[HSE06 hybrid DFT] Si, substitutional Zn impurity adjacent to a substitutional B impurity (ZnSi–BSi), lowest formation energy configuration for each q (remark: the spin is unsure; it may have changed its form): change in defect formation energy at -2% biaxial strain in the (001) plane, most favorable orientation, charge state 0 = -295 meV
[ωB97M-V//ωB97X-D3(BJ)] the gas-phase dissociation MoCpCl(CO)3⁻ → MoCl(CO)3 + Cp⁻ (remark: not checked against measurements): E_diss at 0 K = 3.14 eV
[r2SCAN+rVV10] clean (110) surface of tungsten, HfCl4 adsorbed on a full inhibitor layer of 1,2-ethanedithiol (bound by ethanedithiol → C2H4* + 2 S* + H2; 2.0 per nm²), less one molecule per cell,, in-plane cell area 1.48 nm² (remark: not checked against measurements): molecular E_ads, negative for exothermic adsorption = -2.18 eV
[LAK on r2SCAN geometries] amorphous In-Ga-Zn oxide (In:Ga:Zn = 1:4:1), Ga atom (bonded to 4 O at 1.82 to 1.88 Å), defect-free, quenched sample 2 (remark: such values missed their lab check; a learned potential made the glass): NQCC C_Q for Ga-71 = 14.4 MHz
[r2SCAN meta-GGA] Ru (P63/mmc, #194), isolated 3.05 nm thick (10-10) slab, thickness 26 atomic layers, two Ru-terminated surfaces, each cut 0.78 Å above the underlying layer, T = 300 K, I ∥ [1-210] (remark: not checked against measurements; magnetic here, unlike the bulk, perhaps spuriously; functionals differ widely on its moments): ballistic conductance per unit width = 49.2 G₀/nm, Sharvin conductance per unit area = 1.25 ×10¹⁵ S/m², ballistic conductance per unit area relative to bulk = 0.857, conductivity relative to bulk at the same constant relaxation time = 0.727, majority-spin fraction of the ballistic conductance = 51 %
[ωB97X-D3(BJ)] gaseous W(NtBu)(NMe2)⁺, singlet, cation of: (tert-butylimido)(dimethylamido)tungsten (remark: a ground state's spin is unsure): Hirshfeld partial charge on tungsten = 0.61 e, NtBu Hirshfeld charge = 0.10 e, sum of Hirshfeld atomic charges in the dimethylamido ligand = 0.29 e
[CCSD(T)//ωB97X-D3(BJ)] the gas-phase dissociative ionization e⁻ + RhCl2(NH2) → RhCl2 + NH2⁺ + 2 e⁻ (remark: not checked against measurements; some of this molecule's thresholds have a large triples correction; a ground state's spin is unsure): reaction threshold energy from thermochemistry at 0 K = 13.44 eV
[scalar-relativistic r2SCAN] isolated neutral Pd–Ag atom pair, screened-to-unscreened ratio of the internuclear potential, for the lowest state found (remark: not checked against measurements): screening function χ at an internuclear separation of 0.8 Å = 0.0150, screening function χ at an internuclear separation of 0.9 Å = 0.0103, screening function χ at an internuclear separation of 1 Å = 0.00729, screening function χ at an internuclear separation of 1.1 Å = 0.00518, screening function χ at an internuclear separation of 1.2 Å = 0.00368, screening function χ at an internuclear separation of 1.3 Å = 0.00257
[r2SCAN+rVV10] TiO2 (rutile), (110) film at +2% biaxial strain, space group Ima2, the ideal rutile cell's axes a ≤ b (remark: this method missed its lab check; functionals disagree on how polar it is; the cell is polar, so this may be a frozen ferroelectric's response; r2SCAN+rVV10 missed a lab check of how strain shifts anatase's soft mode; undoped rutile TiO2 comes out much too soft): soft-mode frequency along the a axis = 90 cm⁻¹, frequency of the soft mode polarized along b = 90 cm⁻¹, ω_soft (E ∥ c) = 17 cm⁻¹, soft-mode fraction of the ionic dielectric constant along a = 0.38, fraction of the b-axis ionic permittivity due to the soft mode = 0.38, soft-mode fraction of the ionic dielectric constant along c = 0.11
[PBEsol (partly with r2SCAN force constants) + T-matrix and Boltzmann transport] ZnInGaO4 (R3m), Y on Ga's site, ordered model, neutral, 1e20 defects/cm³, averaged over directions (remark: the same calculation in r2SCAN missed its lab check; the real, disordered material conducts heat much less well; probably a little high, from the phonon mesh): suppression of the phonon thermal conductivity at 300 K = 9.1 %, extra thermal resistivity at T = 300 K = 4.3 m K/kW
[DFT (PBEsol)] β-Si3N4(0001) with 6.0 NH2 and 6.0 NH per nm², band of the antisymmetric Si-N stretch of NH bonded to two Si (one mode per cell) at the reacting site after the step N-H* + SiMe2(NMe2)2 → N-SiMe(NMe2)2* + CH4, 1.5 nm² cell (remark: not checked against measurements; the product may have lower forms; rough, from few k-points): in-plane infrared intensity Ix + Iy per cell = 210 km/mol
[DFT-LDA] Pca2₁ Hf0.5Zr0.5O2 with 6.25% Lu on cation sites, compensated by vacancies on 1.56% of O sites, zero stress, single Hf15Zr15Lu2O63 SQS, single domain, axis 1 ∥ long axis, axis 3 ∥ P (fluorite reference) (remark: not checked against measurements): 33 component of the piezoelectric strain tensor d = -2.8 pm/V, 31 component of the piezoelectric strain tensor d = -0.3 pm/V, 32 component of the piezoelectric strain tensor d = -2.5 pm/V, 15 component of the piezoelectric strain tensor d = -1.2 pm/V, 24 component of the piezoelectric strain tensor d = 8.5 pm/V, d33,f piezo coefficient of a clamped thin film (c-axis direction) = -3.76 pm/V
[ωB97M-V/SMD//B3LYP-D4] Ge–Ge oxidation in GeH(GeH3)2–GeH3 (Ge cluster model) by HO2⁻(aq), one-step oxidation pathway at c_etchant = 1 M, model with 3 additional explicit H₂O (remark: this method missed its lab check; ωB97M-V's barriers for Ge and SiGe are far above those from measured etch rates): gas-phase electronic energy component of the Gibbs free energy of activation at 25 °C = -24.5 kJ mol⁻¹, implicit-solvent correction to the activation free energy at 25 °C = 90.7 kJ mol⁻¹, zero-point correction to the Gibbs free energy barrier at 25 °C = 1.5 kJ mol⁻¹, thermal enthalpy contribution to the Gibbs free energy of activation at 25 °C = 2.9 kJ mol⁻¹, ΔG‡ − ΔH‡ at 25 °C (entropic term, −TΔS‡) = 48.3 kJ mol⁻¹
[HSE06 hybrid DFT] interstitial hydrogen in amorphous indium gallium oxide (In:Ga = 1:5), average of 9 sites where the hydroxyl oxygen has 1 In and 1 Ga neighbors (remark: a learned potential made the glass; not checked against measurements): Ea,min (single proton hop to another O, q = +1) = 0.84 eV
[ωB97M-V//ωB97X-D3(BJ)] gas-phase dissociative electron attachment e⁻ + Ru(NMe2)3 → Ru(NMe2)2 + NMe2⁻ (remark: not checked against measurements): reaction threshold energy from thermochemistry at 0 K = 2.49 eV
[ωB97M-V//PBE0-D3(BJ)] the gas-phase reaction [Zn(NiPr2)2]2 → 2 Zn(NiPr2)2 (remark: not checked against measurements): enthalpy of dissociation at 298 K = 91.7 kJ mol⁻¹, ΔG_rxn at 298 K and 1 bar = 17 kJ mol⁻¹, ΔG_rxn at 500 K and 1 bar = -31 kJ mol⁻¹, ΔG_rxn at 700 K and 1 bar = -76 kJ mol⁻¹
[r2SCAN ΔSCF on r2SCAN+rVV10 geometries] dried amorphous SiO2, with strained, exposed Si and 1.4 free OH per nm², O atom (bonded to H and C; donating an H bond to O) of intact adsorbed EtCOOH, coverage 0.69 per nm² (remark: its lab check passed, but had no case like this; one small patch, and a learned potential made the glass; the surface is metastable, as it has a lower form; at best metastable, as a reacted form is lower): BE(O 1s) relative to E_vac of the surface prior to adsorption (single-line experimental calibration) = 539.85 eV, O 1s binding energy shift relative to the substrate peak = 1.68 eV, O 1s XPS shift due to initial-state effects, measured from the substrate's own peak = 1.66 eV, final-state relaxation term in BE(O 1s) − BE(substrate O 1s) = 0.02 eV
[transition-state theory on rev-vdW-DF2//r2SCAN+rVV10 (no better than guessing on published processes)] clean Ru(0001) vs. SiOCH modelled as methylated a-SiO2 with 2.8 Si-CH3/nm² and 1.4 OH/nm², initial uptake of tricarbonyl(2,3-dimethylbutadiene)ruthenium after the inhibitor bis(dimethylamino)dimethylsilane (100 Pa; a layer with a one-molecule gap in each cell wherever it stays, which leaves SiOCH with none), precursor pressure at the surface 10 Pa (remark: this method missed its lab check on sticking probabilities; first steps on ideal surfaces, not a film's selectivity; one patch of a glass that a learned potential made; the limits are for a further step that takes 1 s or no time; the slab may have a lower form; this approach missed its lab check on selectivity; uptake on Ru(0001) may be too high; uptake on SiOCH may be too low): minimum log10 ratio of the uptake rate on Ru(0001) to that on SiOCH at 250 °C = 12.6, minimum log10 ratio of the uptake rate on Ru(0001) to that on SiOCH at 350 °C = 11.6, maximum log10 ratio of uptake rates, Ru(0001) over SiOCH, at 250 °C (upper bound) = 15.0, maximum log10 ratio of uptake rates, Ru(0001) over SiOCH, at 350 °C (upper bound) = 14.0
[r2SCAN + T-matrix and Boltzmann transport] zinc-blende BP (F-43m), Be on B's site, charge -1, no free-carrier scattering, 1e20 defects/cm³ (remark: this method missed its lab check on dopants that give free carriers): suppression of the phonon thermal conductivity at 300 K = 27 %, extra thermal resistivity at T = 300 K = 0.78 m K/kW
[PBE0-D3(BJ)/SMD//B3LYP-D4] rupture by HF in an aqueous medium of the silicon-silicon bond in the Si(SiH3)(SnH3)(OH)-SiH3 cluster used to model SiGeSn, 3 added explicit waters, c(etchant) = 1 mol/L, along the associative path (remark: this method missed its lab check; a structure keeps a stray imaginary mode): overall free-energy barrier ΔG‡ (25 °C, largest climb from the reactants or any earlier minimum) = 98.2 kJ mol⁻¹, log₁₀(k_TST/s⁻¹) per bond (25 °C, [etchant] = 1 M) = -4.4
[r2SCAN+rVV10] amorphous SiOCN network in which 11% of the atoms are hydrogen (simulation cell Si40O40N18C10H14), one Xe atom, lowest-energy solute site in one amorphous cell, centred 2.84 Å from the nearest atom of the solute-free host, minimum solute–host separation r(Xe–H) = 2.87 Å (remark: not checked against measurements; the glass is a bond-switching model): insertion energy (from the gas phase, negative when bound) = -0.36 eV, zero-point energy (ZPE) contribution to the energy of solution = 0.01 eV
[HSE06 ΔSCF on r2SCAN+rVV10 geometries] hydroxylated wurtzite ZnO(0001) (5.6 bridging OH/nm²), C atom (in CH3; bonded to 3 H, and to Zn of the surface) of reacted GaMe3 (split into C2H6Ga (on O) and CH3 (on Zn)), surface coverage 0.92 nm⁻² (remark: not checked against measurements; the slab has an unscreened polarization field; other products may be lower): C 1s BE shift relative to C coordinated to 3 H and one Ga in trimethylgallium (TMG) vapor = -3.11 eV
[r2SCAN+rVV10] polar orthorhombic (Pca21) ZrO2 with Ti on 9.38% of the cation sites, stress-free, one quasi-random Zr29Ti3O64 cell, uniform polarization reversal through the tetragonal structure (remark: this method missed its lab check; real films switch at far lower fields): intrinsic Ec from the steepest slope of the path (forward) = 7.0 MV/cm, Ec (intrinsic, max. path slope, backward) = 9.4 MV/cm
[optB88-vdW//PBE0-D3(BJ)] gas-phase reaction HfBr3 → HfBr2 + Br (remark: not checked against measurements): ΔH_rxn at 298 K = 433.6 kJ mol⁻¹